First-principles data

compound, system, functional, remark, "O 1s binding energy shift in the initial-state approximation, relative to the O mean in the pristine film [eV]", initial-state O 1s core-level binding energy shift relative to the same atom in the defect-free structure [eV]
am-InGaZnO4, "O atom (bonded to 2 In and 1 Ga; 2.98 Å from the defect) at an O vacancy with one H 2.6 Å away (charge -1; as H on metal; the missing O was bonded to 1 In, 1 Ga and 1 Zn; the metals nearest to the vacant site are In at 1.5 Å, Ga at 1.6 Å, Ga at 2.6 Å, Ga at 3.5 Å and Ga at 3.6 Å)", r2SCAN, "not checked against measurements; a learned potential made the glass; the structure isn't a minimum in HSE06; metals trap two of the electrons, and in HSE06 such forms are almost never as stable as charge +1; without the cell's charged background, about 0.2 eV higher per unit of positive charge; with the core hole its sign may differ", 0.01, 0.07
amorphous GaZnO_x (Ga/Zn = 2/1), "O atom (bonded to 2 Ga and 1 Zn; 2.76 Å from the defect) at interstitial H (charge +1; as a hydroxyl; nearest metals Ga at 2.3 Å, Ga at 2.5 Å, Ga at 2.5 Å, Ga at 2.7 Å and Zn at 2.8 Å)", r2SCAN, "not checked against measurements; a learned potential made the glass; includes a lasting rearrangement of the glass; without the cell's charged background, about 0.2 eV higher per unit of positive charge; with the core hole its sign may differ", -0.25, 0.08